Calculated properties

According to PBEsol on r²SCAN+rVV10 geometries, a free-standing (-111) film of 6 cation layers cut from monoclinic (P21/c) ZrO2 (bare, doped with 2 Ga for Zr and 1 O vacancy per 44 Å² cell, dopants in the second cation layer) (remark: not checked against measurements) has a solution energy (taking up β-Ga2O3 and giving off monoclinic ZrO2) of 0.960 eV per Ga and a change on doping in the vacuum-level step (face near the dopants minus far face) of 0.11 eV.